Calculated properties

tetragonal Co₃NiSi₈ in I4/mmm, tetragonal, neutral Ni-on-Co antisite (site 1 of 2), 24-atom supercell / PBE / average outward displacement of the defect's nearest neighbors: 0.024 Å / maximum displacement of a host atom from its unrelaxed position: 0.026 Å
TaSiAs in P4/nmm, neutral As-on-Si antisite, 24-atom cell / PBEsol / average outward displacement of the defect's nearest neighbors: 0.030 Å / maximum displacement of a host atom from its unrelaxed position: 0.054 Å
InGaAlSb3 in P3m1, neutral In vacancy, 24-atom cell / r2SCAN / average outward displacement of the defect's nearest neighbors: -0.359 Å / maximum displacement of a host atom from its unrelaxed position: 0.409 Å
tetragonal KLiTe in P4/nmm, tetragonal, neutral Te vacancy, (001)-oriented, in-plane biaxial strain of -1%, supercell size 24 atoms / PBE / average outward displacement of the defect's nearest neighbors: -0.009 Å / maximum displacement of a host atom from its unrelaxed position: 0.033 Å
rhombohedral Sn₃Ge₅ in R3m, rhombohedral, neutral Sn vacancy (site 1 of 3), 32-atom supercell / PBEsol / average outward displacement of the defect's nearest neighbors: -0.486 Å / maximum displacement of a host atom from its unrelaxed position: 0.566 Å
orthorhombic AgAlSeTe in I2₁2₁2₁, orthorhombic, neutral Al-on-Te antisite, 32-atom supercell / PBEsol / average outward displacement of the defect's nearest neighbors: -0.059 Å / maximum displacement of a host atom from its unrelaxed position: 0.216 Å
AgH in P3m1, neutral H vacancy, 36-atom cell / PBEsol / average outward displacement of the defect's nearest neighbors: -0.128 Å / maximum displacement of a host atom from its unrelaxed position: 0.135 Å
TaNbC2 in P-6m2, neutral Ta-on-Nb antisite, 32-atom cell / PBEsol / average outward displacement of the defect's nearest neighbors: -0.010 Å / maximum displacement of a host atom from its unrelaxed position: 0.012 Å
tetragonal strontium magnesium molybdate, neutral Mg-on-Mo antisite, 40-atom supercell / PBE / average outward displacement of the defect's nearest neighbors: 0.075 Å / maximum displacement of a host atom from its unrelaxed position: 0.142 Å
trigonal W₂SSe₃ in P3m1, trigonal, neutral S-on-Se antisite (site 3 of 3), 24-atom supercell / PBE+D3(BJ) / average outward displacement of the defect's nearest neighbors: -0.023 Å / maximum displacement of a host atom from its unrelaxed position: 0.023 Å
trigonal HfZrTiN₃ in P3m1, trigonal, neutral Zr-on-Ti antisite, (0001)-oriented, in-plane biaxial strain of +1.5%, supercell size 24 atoms / PBEsol / average outward displacement of the defect's nearest neighbors: 0.052 Å / maximum displacement of a host atom from its unrelaxed position: 0.057 Å
orthorhombic Hf₂TaC₃ in Immm, orthorhombic, neutral C vacancy (site 1 of 2), 30-atom supercell / r2SCAN / average outward displacement of the defect's nearest neighbors: 0.079 Å / maximum displacement of a host atom from its unrelaxed position: 0.104 Å
WMo4C5 in Amm2, neutral C vacancy (site 1 of 3), 30-atom cell / PBEsol / average outward displacement of the defect's nearest neighbors: 0.017 Å / maximum displacement of a host atom from its unrelaxed position: 0.039 Å
half-Heusler LuNiSb, neutral Ni vacancy, 24-atom supercell / r2SCAN / average outward displacement of the defect's nearest neighbors: -0.035 Å / maximum displacement of a host atom from its unrelaxed position: 0.129 Å
FeCoPd in Imm2, neutral Fe-on-Co antisite, 27-atom cell / PBEsol / average outward displacement of the defect's nearest neighbors: 0.010 Å / maximum displacement of a host atom from its unrelaxed position: 0.043 Å
trigonal Ge₇Si in P3m1, trigonal, neutral Ge vacancy (site 5 of 7), 32-atom supercell / PBE / average outward displacement of the defect's nearest neighbors: -0.249 Å / maximum displacement of a host atom from its unrelaxed position: 0.293 Å